{"formula": "amorphous InGaZnO4 quenched at 3 K/ps", "case": "O atom (neighbours Ga at 1.83 Å (which has 5 O), Zn at 2.03 Å (4 O), In at 2.14 Å (6 O), In at 2.25 Å (5 O); 3.19 Å from the defect) at an O vacancy (charge 0; the missing O was bonded to 2 In and 1 Ga; nearest metals Ga at 1.6 Å, In at 1.8 Å, In at 2.4 Å, Ga at 3.3 Å and Zn at 3.4 Å)", "xc": "r2SCAN meta-GGA", "remark": "such values missed their lab check; a learned potential made the glass", "¹⁷O NMR quadrupolar coupling parameter C_Q [MHz]": -2.58, "η (EFG)": 0.61}